Simulation summary

With DFT (LDA), we obtain for hexagonal TiMoSe2S2 in P-6m2, no. 187 (2:2 superlattice) a density of electronic states g(E) within roughly 0.4 eV on either side of the Fermi level of 0.298 states/eV per atom.
With DFT-PBE, we obtain for monoclinic Zr2Ta2Si3Ge in Pm, no. 6 a density of electronic states g(E) within roughly 0.4 eV on either side of the Fermi level of 0.488 states/eV per atom.
Calculations on ZrTiSiGe in P21 (2 + 2 superlattice) with DFT-PBE yield a density of electronic states g(E) within roughly 0.4 eV on either side of the Fermi level of 0.396 states/eV per atom.
With DFT-PBEsol, we obtain for monoclinic tantalum niobium antimonide (TaNbSb4) in P2/m, no. 10 (1:1 superlattice) a density of electronic states g(E) within roughly 0.4 eV on either side of the Fermi level of 0.227 states/eV per atom.
With GFN1-xTB (tight binding), we obtain for trigonal NbWSe2S2 in P3m1, no. 156 (2:2 superlattice) a density of electronic states g(E) within roughly 0.4 eV on either side of the Fermi level of 0.522 states/eV per atom and an ω_max(Γ) of the simulation cell of 408.2 cm^-1.
Calculations on BaSrNbTiO6 in P4mm (1 + 1 superlattice) with DFT-PBE yield a density of electronic states g(E) within roughly 0.4 eV on either side of the Fermi level of 0.200 states/eV per atom.
With rev-vdW-DF2, we obtain for trigonal PdBrCl in P3m1, no. 156 (3:3 superlattice) (remark: doubtful) a density of electronic states g(E) within roughly 0.4 eV on either side of the Fermi level of 1.423 states/eV per atom.
With WC, we obtain for HfTiGe2 in Pmma a density of electronic states g(E) within roughly 0.4 eV on either side of the Fermi level of 0.533 states/eV per atom.